## InGaZnO4 in a low-density amorphous state at 5.53 g/cm³, O atom (bonded to 1 In, 1 Ga and 2 Zn; 2.61 Å from the defect) at an O vacancy (charge +2; the missing O was bonded to 1 In and 2 Ga; nearest metals In at 2.3 Å, Ga at 2.5 Å, Zn at 2.9 Å, Ga at 3.1 Å and Ga at 3.5 Å)
LAK on r²SCAN geometries results
remark: such values missed their lab check; a learned potential made the glass
NQCC C_Q for ¹⁷O: 1.70 MHz

## MgO (Fm-3m), interstitial Ni
G0W0 from r²SCAN + r²SCAN relaxation energies results
remark: a lower state may be missing; less sure for a partly filled d or f shell; the host's gap may be too narrow; not converged with the cell's size; not checked against measurements
(+1/0) defect level above the top of the valence band: 5.09 eV

## β-ZrF4 (-111) facet, reaction ZrCl4* → Zr vacancy + ZrCl4(g) at a top Zr atom (originally bonded to 6 F), 1.80 nm² supercell
rev-vdW-DF2//r²SCAN+rVV10 results
remark: not checked against measurements; a state may be metastable
desorption energy of the volatile etch product: 0.81 eV

## rearranged form of α-cristobalite SiO2(101) with NH2, recoil ejection of O from the surface, single trajectory, O bonded to 2 Si atoms of the slab and 2.29 Å lower than the highest atom, given 12.33 eV of kinetic energy along the outward normal, 1.63 nm² supercell, T = 0 K
r²SCAN molecular dynamics results
net potential-energy increase ΔEp after 4.52 fs: 1.78 eV
net potential-energy increase ΔEp after 9.71 fs: 5.20 eV
net potential-energy increase ΔEp after 15.21 fs: 7.60 eV
net potential-energy increase ΔEp after 23.78 fs: 8.90 eV
net potential-energy increase ΔEp after 34.28 fs: 9.61 eV
net potential-energy increase ΔEp after 44.78 fs: 10.04 eV

## amorphous gallium zinc oxide with an atomic Ga:Zn ratio of 1:5, O atom (bonded to 4 Zn at 1.95 to 2.00 Å), undefected host, quenched structure no. 2
r²SCAN results
remark: such values missed their lab check; a learned potential made the glass; the sign means little, as η is near 1
NQCC C_Q for ¹⁷O: -1.80 MHz
quadrupole asymmetry parameter η: 0.94

## N on O's site in amorphous In-Zn oxide (In:Zn = 1:1), at an O site originally bonded to In at 2.08 Å, In at 2.12 Å, In at 2.15 Å
r²SCAN results
remark: a learned potential made the glass; not checked against measurements, and a related check on crystals missed; a single hole may be bound too weakly; one site in one model; may include the glass's own relaxation; includes a lasting rearrangement of the glass; the holes would rather be in the valence band
effective correlation energy U: 1.01 eV

## the gas-phase reaction CH3NHCH2CH2N(CH3)CH3 → CH3N(CH3)CHCH2 + CH3NH2
transition-state theory on CCSD(T)//PBE0-D3(BJ) with Lindemann falloff results
remark: the same calculation in ωB97M-V missed its lab check on main-group rates
log10(k_uni/s⁻¹) at 300 °C, 100 Pa N2 buffer gas: -11.5

## polar o-ZrO2 with 6.25% of the cations replaced by Ge, (001) film, -2% biaxial strain, Zr30Ge2O64 SQS cell, homogeneous polarization switching via the tetragonal phase
LDA results
remark: not checked against measurements
polarization switching barrier: 24.5 meV per formula unit
energy of the switched state relative to the initial state, with the dopant sites unchanged: 9.6 meV per formula unit
spontaneous polarization Ps (half the switched charge along c): 54.2 μC/cm²